[LDA] Hf4PtPd (space group P4/mmm) (remark: without LO-TO splitting): top optical phonon = 177 cm⁻¹
[PBEsol+SOC] Co2FePd5 (space group I4/mmm): density of states within about 0.2 eV of the Fermi level = 0.991 states/eV per atom, largest spin moment on one atom = 3.186 μB, largest orbital moment on one atom, in size = 0.110 μB
[HISS] Y₂Ag₂Sn (space group P2/m, #10): density of states within about 0.4 eV of the Fermi level = 0.521 states/eV per atom
[HSE06] BaLaPd₂P₂ (space group P3̄m1, #164): bulk modulus = 87 GPa
[r2SCAN] La₄SiSeS₂ (space group P2/m, #10): energy of formation = -2.03 eV per atom
[PBEsol] La2Cu2Al5Ga (space group Amm2): density = 5.319 g/cm³, mean distance to the nearest neighbour = 2.570 Å, lattice constant a = 6.009 Å, lattice constant b = 5.987 Å, lattice constant c = 10.58 Å, mean distance from Ga to its 4 nearest neighbours = 2.614 Å
[HSE06] Pt₃SiGe₄ (space group R3m, #160): calculated band gap = 0.00 eV
[r2SCAN+SOC] A15 Ta₃Sn: density of states within about 0.2 eV of the Fermi level = 1.151 states/eV per atom
[SCAN] BaMg₂Zn (space group R3m, #160): density of states within about 0.2 eV of the Fermi level = 0.800 states/eV per atom, mean Fermi velocity = 4.011 10⁵ m/s
[r2SCAN] NbRu₂Fe (space group I4/mmm, #139): volume = 14.6 Å³ per atom
[HSE12s] aluminium monoselenide (space group R3m, #160): calculated smallest direct gap = 3.036 eV
[PET-OMAD-S (machine-learned potential)] SrLaLiSSe₂ (space group Cmcm, #63): energy of formation = -1.83 eV per atom
[PBEsol] NbWB2 (space group Pmc21): volume = 10.7 Å³ per atom
[PBEsol] RhPt₂Sn₂ (space group P3̄m1, #164): density of states within about 0.2 eV of the Fermi level = 0.564 states/eV per atom
[PBEsol] SrAl₂B₂O₇ (space group R32, #155): calculated band gap = 4.67 eV
[PBEsol] ZrPdLi (space group Fmm2, #42): calculated band gap = 0.00 eV